Simulation summary

At the DFT-PBEsol level, a 3-atom Rh cluster on θ-TaN(0001), with a full layer of NH in the places of the next N (remark: an idealized termination; the same calculation in r2SCAN+rVV10 missed its lab check; reactions weren't searched for, so a lower one may exist) shows an energy difference E(surface bonds broken) − E(lowest intact form) of 1.53 eV.
At the r²SCAN+rVV10 level, a 5-atom Ta cluster on Pt(111) (remark: this method missed its lab check; reactions weren't searched for, so a lower one may exist) shows an energy difference E(surface bonds broken) − E(lowest intact form) of -3.64 eV.
At the r²SCAN+rVV10 level, a 4-atom Fe cluster on monolayer MoTe2 (remark: this method missed its lab check; reactions weren't searched for, so a lower one may exist) shows an energy difference E(surface bonds broken) − E(lowest intact form) of -4.21 eV.